Simulation summary

MgZn2Se3 [P3m1], neutral Mg vacancy, 24-atom cell, from the pure elements | MACE-MPA-0+D3(BJ) (machine-learned potential) | defect formation enthalpy ΔHf: 4.1 eV
ScAlN2 [R-3m] | PBEsol | volume: 10 Å³/atom
HfZr2CN2 [P3m1] | PBEsol | bulk modulus B0: 264 GPa
MnFe2Co [P3m1], (11-20) surface, 3.7 Å film | PBE (remark: doubtful: it includes the strain energy of another functional's geometry) | surface formation energy: 3.8 J/m2